{"compound": "bare Ru(0001)", "system": "surface Ru atom (bonded to 9 Ru, and to C of the adsorbate; level with the adsorbate-free surface's top heavy atom; one of 2 alike) beside intact adsorbed C2H2, coverage 0.99 per nm²", "method": "r²SCAN+rVV10", "min. Ru-Ru bond distance [Å]": 2.60, "length of the longest ruthenium–ruthenium bond [Å]": 2.74, "surface–adsorbate Ru–C bond length [Å]": 2.17}